* cubic perovskite LaMnO₃: r²SCAN electronic density of states near the Fermi level (within about 0.2 eV) 0.101 states/eV per atom, spin polarisation of the electronic states near the Fermi level 99.95 %, maximum local spin moment 3.731 μ_B [lab value: LaMnO3 (Pnma): ordered moment = 3.7 μB (for Mn)]
* HgCl [Fm-3m]: PBEsol+D3(BJ) electronic density of states near the Fermi level (within about 0.2 eV) 0.531 states/eV per atom, Fermi velocity averaged over the Fermi surface 6.431 10⁵ m/s, E − E(I4/mmm) 320.8 meV/atom
* Au₂CuInSn₄ [P2/m]: r2SCAN+D3(BJ) electronic density of states near the Fermi level (within about 0.2 eV) 0.401 states/eV per atom
* TiNbSi₂ [Cmmm]: WC electronic density of states near the Fermi level (within about 0.2 eV) 0.533 states/eV per atom